Calculated properties

A neutral Ge interstitial in Ge9C (Cm) (30-atom cell) was studied in GFN1-xTB (tight binding), where its DOS within ~0.4 eV of E$_F$ equals 0.183 states/eV per atom.